First-principles data

- amorphous In-Ga oxide (In:Ga = 1:1), O atom (bonded to 1 In and 2 Ga; 3.16 Å from the defect) at interstitial H (charge +1; as a hydroxyl; nearest metals In at 2.4 Å, Ga at 2.4 Å, Ga at 2.5 Å, In at 2.6 Å and In at 3.8 Å): HSE06 on r²SCAN geometries (remark: such values missed their lab check; a learned potential made the glass) ¹⁷O quadrupolar coupling constant C_Q 3.91 MHz
- c-elemental silicon, complex formed by a platinum substitutional and carbon at an interstitial site ($\mathrm{Pt_{Si}}$–$\mathrm{C_{i}}$), total magnetic moment 0 μB for q = 0 and 1 μB for q = -1, metastable configuration at q = -1: HISS (remark: the same atoms are lower as another defect; the spin is unsure; this method missed its lab check) (0/−1) CTL above the VBM 0.93 eV, (0/−1) CTL below the CBM 0.49 eV